Cd3ZnO4 (010) (Pmn2_1), top layer O, then CdZnO, from the bulk band edges; HSE06; ionization potential: 6.75 eV
BaSr(O2)2 (100) (C2/m), top layer 2 O, then BaSr, from the bulk band edges; r2SCAN; ionization potential: 4.83 eV
SbAs3Se6 (10-1) (P2_1/m), top layer Se, then Sb, Se and AsSe, from the bulk band edges; r²SCAN+rVV10; ionization potential: 4.99 eV
Cu6Fe2SnS8 (P-4m2), (111) surface, ending in Cu2FeSnS4 over Cu4FeS4, from the bulk band edges; r2SCAN; ionization potential: 5.49 eV
TlBiTe2 (0001) (R-3m), top layer a half layer of Tl, then Te, from the bulk band edges; r²SCAN+rVV10; ionization potential: 3.99 eV
scheelite-type LuVO4 (001), top layer 2 O, then LuV, from the bulk band edges; r2SCAN; ionization potential: 7.73 eV
thortveitite-type Mn2P2O7 (110) (C2/m), top layer 2 O, then Mn, from the bulk band edges; r²SCAN+U; ionization potential: 6.35 eV
W2Se3S (0001) (P-6m2), top layer Se, then W, Se, Se, W, Se and Se, from the bulk band edges; r²SCAN+rVV10; ionization potential: 5.09 eV
CuGeO3 (10-2) (P2_1/c), top layer O, then CuGeO, from the bulk band edges; HSE06; ionization potential: 7.93 eV
ScAsS3 (001) (Pnma), top layer S, then As, from the bulk band edges; r²SCAN+rVV10; ionization potential: 6.17 eV
Ba3Si4P6 (001) (P2_1/m), top layer 2 P, then Ba, from the bulk band edges; r2SCAN; ionization potential: 4.38 eV
hexagonal perovskite Ba5Ta4O15 (01-11), top layer BaO, then Ba, from the bulk band edges; HSE06; ionization potential: 4.93 eV